Simulation summary

- NiAg in R$\bar{3}$m, #166: rev-vdW-DF2 (remark: doubtful: it includes the strain energy of another functional's geometry) relative energy E$_{rel}$ (reference: P4/mmm structure) -10.49 meV per atom